Computed values

transition-state theory on ωB97M-V//r2SCAN+rVV10 predicts that the reaction O-H* + Hf(NMe2)4 → O-Hf(NMe2)3* + HNMe2 (Hf(NMe2)4 = tetrakis(dimethylamido)hafnium) at a full inhibitor layer of butanoic acid (bound by nPrCOOH + OH* → C4H7O2* + H2O; 5.0 per nm²) on non-crystalline HfO<sub>2</sub> with 6.7 surface OH groups per square nanometer (1.19 nm² supercell, gas pressure 10 Pa) (remark: not checked against measurements; from a constrained structure, not a true saddle; one patch of a glass that a learned potential made; with estimated vibrations) has a log10 of the rate constant of the reaction from the adsorbed state in s⁻¹ (250 °C) of -43.2.
transition-state theory on rev-vdW-DF2//r2SCAN+rVV10 predicts that the reaction Ru(EtCp)2 → Ru(EtCp)* + EtCp* (Ru(EtCp)2 = bis(ethylcyclopentadienyl)ruthenium) at a full inhibitor layer of butylphosphonic acid (bound by BuPO3H2 → PC4H10O3* + ½ H2; 5.4 per nm²), less one molecule per cell, on clean (111) surface of copper (1.48 nm² supercell, gas pressure 10 Pa) (remark: not checked against measurements; a surface atom is drawn up, over an unknown barrier; from a constrained structure, not a true saddle; the inhibitors move aside, over an unknown barrier; the reference layer relaxed to a lower form; with estimated vibrations) has a log10 of the rate constant of the reaction from the adsorbed state in s⁻¹ (250 °C) of -23.4.
transition-state theory on optB88-vdW//r2SCAN+rVV10 gives the reaction O-[C10H23Si]* + Hf(NMe2)4 → O-Hf(NMe2)3* + [C10H23Si]NMe2 (Hf(NMe2)4 = tetrakis(dimethylamido)hafnium) at a full inhibitor layer of (dimethylamino)dimethyl(octyl)silane (bound by SiMe2(nOct)(NMe2) + H* → SiC10H23* + C2H7N; 2.8 per nm²), less one molecule per cell, on non-crystalline SiO<sub>2</sub> with 4.1 surface OH groups per square nanometer (1.45 nm² supercell, gas pressure 10 Pa) (remark: not checked against measurements; a higher saddle may lie on the way; an unconfirmed saddle; one patch of a glass that a learned potential made; the reference layer relaxed to a lower form; the slab has a lower form; with estimated vibrations) a log10 of the rate constant of the reaction from the adsorbed state in s⁻¹ (250 °C) of -15.8.
transition-state theory on optB88-vdW//r2SCAN+rVV10 gives the reaction HfCp2Cl2 → C10H9Cl2Hf* + H* (by C-H scission; HfCp2Cl2 = dichlorobis(cyclopentadienyl)hafnium) at a full inhibitor layer of (dimethylamino)trimethylsilane (bound by SiMe3(NMe2) → SiC5H14N* + ½ H2; 2.0 per nm²) on clean (110) surface of tungsten (1.48 nm² supercell, gas pressure 10 Pa) (remark: not checked against measurements; from a constrained structure, not a true saddle; the inhibitors move aside, over an unknown barrier; the top may be a constrained point on the way into the layer; with estimated vibrations) a log10 of the rate constant of the reaction from the adsorbed state in s⁻¹ (250 °C) of 5.2 and a log10 of the reverse rate constant in s⁻¹ (250 °C) of 2.6.
transition-state theory on r2SCAN+rVV10 gives the reaction MoO2Cl2 → MoOCl2* + O* at a full inhibitor layer of butylphosphonic acid (bound by BuPO3H2 → PC4H10O3* + ½ H2; 5.7 per nm²) on clean (0001) surface of ruthenium (1.57 nm² supercell, gas pressure 10 Pa) (remark: not checked against measurements; a higher saddle may lie on the way; an inhibitor lifts off the surface, over an unknown barrier; from a constrained structure, not a true saddle; includes a rearrangement of the surface; other bonds change too; the adsorbed precursor is ionized, so this holds only at about one per cell; the inhibitors move aside, over an unknown barrier; the reference layer relaxed to a lower form; the top may be a constrained point on the way into the layer; with estimated vibrations) a log10 of the rate constant of the reaction from the adsorbed state in s⁻¹ (400 °C) of -6.7.